N_O in low-density a-InGaZnO$_{4}$ (5.53 g/cm³), at an O site originally bonded to Ga at 1.90 Å, In at 2.25 Å, In at 2.25 Å, In at 2.32 Å, Fermi level at the conduction band minimum, against ½N2 and ½O2 | r2SCAN meta-GGA (remark: a learned potential made the glass; not checked against measurements, and a related check on crystals missed; one site in one model) | formation energy (charge +1): 5.51 eV | formation energy (charge -1): 4.23 eV
amorphous SiO$_{2}$ bearing 4.1 OH groups per square nanometer, C atom (in C5H13O2Si; bonded to 2 H, C and Si) of the adsorbed product of the step O-H* + Si(nPr)(OMe)3 → O-Si(nPr)(OMe)2* + MeOH, coverage 0.69 per nm² | HSE06 ΔSCF on r2SCAN+rVV10 geometries (remark: its lab check passed, but had no case like this; one small patch, and a learned potential made the glass; the surface is metastable, as it has a lower form; the product may have lower forms) | core-level C 1s binding energy (from the vacuum level of the adsorbate-free surface, calibrated to one measured line): 290.44 eV